DFT results

Crystal	Space group	Case	Method	Result
rhombohedral Ru2RhNiAl4	R-3m	-	LDA	energy of formation -0.8 eV per atom
tetragonal Be2RuPt	P4/mmm	8 GPa	PBE	density of states within about 0.2 eV of the Fermi level 0.566 states/eV per atom; mean Fermi velocity 5.146 10⁵ m/s
trigonal Cs4PtPdC4	P-3m1	-	mBJ	mean electron mass 0.40 electron masses
monoclinic WMo2GeSi5	Cm	uniaxial [010] strain of -1.2%	r2SCAN	volume 14 Å³ per atom